Calculated properties

1. Pt (Fm-3m): r2SCAN electron-phonon coupling parameter 0.676, electron mean free path (EMFP) at 300 K 5.131 nm; vs experiment: electron–phonon coupling constant = 0.6 (empirical, from tunnelling, Tc and specific heat)
2. Zr₂Rh₆B (Fm3̄m, no. 225): r2SCAN electron-phonon coupling parameter 0.325, electron mean free path (EMFP) at 300 K 8.195 nm